- GeBi2Te4 (space group R-3m), Hf substituting for Bi, 1 in 8: TM (remark: doubtful: it includes the strain energy of another functional's geometry) substitution energy -0.72 eV
- Ca$_3$PdIn$_3$Ge$_2$ (space group P$\bar{6}$2m, hexagonal): PBEsol lowest Γ-point phonon frequency excluding acoustic modes (imaginary reported as negative) 83.52 cm-1
- In$_4$AlN$_2$As$_3$ (space group R3m, rhombohedral), (11$\bar{2}$0) face, t$_{film}$ = 3.9 Å: HSE06 calculated E$_{gap}$ 2.45 eV
- Hf$_4$Ni$_3$P$_8$ (space group P$\bar{4}$m2, tetragonal): rMS-RPBEl N(E) within ~0.4 eV of E$_F$ 0.387 states/eV per atom
- YSc$_2$Pd$_4$In (space group R$\bar{3}$m, rhombohedral): r2SCAN a-axis length 4.715 angstrom, lattice parameter c 23.13 angstrom
- SrNi$_2$Ga$_2$, thin (001)-oriented layer, approximately 9 Å thick, indexed in the ordered unit cell, with Pt on the outermost Ni sites: r2SCAN E$_{vac}$ − E$_F$ 3.86 eV
- Zr2PtSi2 (space group C2/m), Ti substituting for Zr, 1 in 14: r2SCAN N(E) within ~0.4 eV of E$_F$ 0.519 states/eV per atom
- CsRb$_3$Cu$_2$As$_2$ (space group Pm, monoclinic), tin dopant on an arsenic site (9-fold site), x_Sn = 12.5%: r2SCAN total spin magnetic moment of the cell 1 μB, largest local magnetic moment (spin contribution) 0.140 μB
- CaMg$_4$La$_5$ (space group P4/mmm, tetragonal), (1 1 0) face, t$_{film}$ = 8.3 Å: HISS (remark: doubtful) N(E) within ~0.2 eV of E$_F$ 0.867 states/eV per atom
- ferberite (FeWO4) (space group P2/c), (001) surface, 4.9 Å film: r2SCAN γ$_{surf}$ 0.86 J/m²
- Sn2HgS3 (space group I4/mmm), (110) surface, 11.5 Å film: r2SCAN+SOC EA 3.86 eV
- VZn$_3$Ga$_3$ (space group R$\bar{3}$m, rhombohedral): PBEsol N(E) within ~0.4 eV of E$_F$ 0.285 states/eV per atom, G$_{Hill}$ 64.56 GPa, E$_{Hill}$ 160.9 GPa, stiffness matrix element C11 217.2 GPa, stiffness matrix element C12 68.34 GPa, stiffness matrix element C13 49.36 GPa